| formula | space group | case | method | remark | result |
|---|---|---|---|---|---|
| Nb3S | Pm-3n | - | LDA (VWN) | - | DOS near EF (about ±0.4 eV) 0.569 states/eV per atom |
| MgTaPtAu | P4mm | superlattice period 3 + 3 | r2SCAN | - | DOS near EF (about ±0.4 eV) 0.456 states/eV per atom |
| MgCdScN | P2/m | superlattice period 3 + 3 | LDA | - | DOS near EF (about ±0.4 eV) 0.726 states/eV per atom |
| Ni2AgPb | I4/mmm | - | PBEsol | - | DOS near EF (about ±0.4 eV) 0.639 states/eV per atom |
| CrCoCuIn | P4/mmm | superlattice period 2 + 2 | PBEsol | - | DOS near EF (about ±0.4 eV) 0.843 states/eV per atom; DOS spin polarization near EF 49.80 %; largest on-site spin moment 3.289 Bohr magnetons; MAE per atom (> 0 for easy axis) 0.013 meV/atom; magnetocrystalline anisotropy constant K (K > 0 for an easy axis) 0.154 MJ/m³; μ_orb of the most magnetic element -0.016 Bohr magnetons |
| NdCd | Pm-3m | - | HSE06 | doubtful: the run may have ended in a false, metastable or unconverged electronic or spin state | DOS near EF (about ±0.4 eV) 2.273 states/eV per atom; DOS spin polarization near EF 72.60 %; largest on-site spin moment 3.819 Bohr magnetons |
| Y10CP | R-3m | superlattice period 1 + 1 | r2SCAN+D3(BJ)-ATM | - | DOS near EF (about ±0.4 eV) 1.205 states/eV per atom |
| BaPt2Ag2Au | Cccm | - | r2SCAN | - | DOS near EF (about ±0.4 eV) 0.316 states/eV per atom |
| TaNbN2 | Pmm2 | superlattice period 1 + 1 | r2SCAN | - | DOS near EF (about ±0.4 eV) 0.124 states/eV per atom |
| Ta2Zn3Pt3 | Pmc21 | 2 + 2 superlattice | HSE06 | - | DOS near EF (about ±0.4 eV) 0.415 states/eV per atom |
| Co3Pt | P4/mmm | - | HSE06 | - | DOS near EF (about ±0.4 eV) 0.471 states/eV per atom; DOS spin polarization near EF -56.80 %; largest on-site spin moment 2.224 Bohr magnetons |
| Pd3Ag2Sb | Cmmm | - | vdW-DF2 | - | DOS near EF (about ±0.4 eV) 0.396 states/eV per atom |
| Ba2Zn | I4/mmm | - | r2SCAN | - | DOS near EF (about ±0.4 eV) 0.931 states/eV per atom |
| BaSrMg2Co2Ga4 | P4/mmm | 1 + 1 superlattice | r2SCAN | - | DOS near EF (about ±0.4 eV) 0.543 states/eV per atom; Voigt–Reuss–Hill shear modulus 39.84 GPa; polycrystalline Young's modulus (Hill) 98.91 GPa; C11 172.3 GPa; C12 16.68 GPa; C13 11.80 GPa |
| Co4Fe2AlGa | P4/mmm | superlattice period 1 + 1 | PBEsol | - | DOS near EF (about ±0.4 eV) 0.496 states/eV per atom; DOS spin polarization near EF -12.98 %; largest on-site spin moment 2.727 Bohr magnetons; MAE per atom (> 0 for easy axis) 0.000 meV/atom; magnetocrystalline anisotropy constant K (K > 0 for an easy axis) 0.006 MJ/m³; μ_orb of the most magnetic element 0.050 Bohr magnetons |
| BaSr2CaIr4 | Pm | superlattice period 1 + 1 | mBEEF | - | DOS near EF (about ±0.4 eV) 0.542 states/eV per atom |